{"compound": "K4BeAs2", "space_group": "R-3m", "method": "HSE06", "computed energy gap [eV]": 1.55}
{"compound": "La₂ZnPtO₆", "space_group": "No. 148", "method": "HSE06", "computed minimum direct band gap [eV]": 3.53, "density [g cm⁻³]": 8.45, "energy relative to competing phases [meV atom⁻¹]": 17}
{"compound": "AgMnCl₄", "space_group": "No. 148", "method": "r2SCAN+U", "magnetization M [μB/atom]": 0.67}
{"compound": "AlPO₄", "space_group": "No. 218", "method": "G0W0 with the Bethe-Salpeter equation (from r2SCAN)", "computed optical gap E_opt from G_0W_0 plus the Bethe-Salpeter equation [eV]": 8.14, "energy of the lowest-lying direct excitonic state at the G₀W₀+BSE level [eV]": 8.14, "computed excitonic binding energy entering the optical bandgap [eV]": 1.70, "observed": "AlPO4 (phase not stated): optical gap = 8.1 eV"}